crystal	space group	theory	ionisation energy [eV]
β-NaFeO2-type magnesium silicon nitride (100)	-	r2SCAN+rVV10	4.94
CsRuS2 (010)	#15	DFT (r2SCAN)	3.37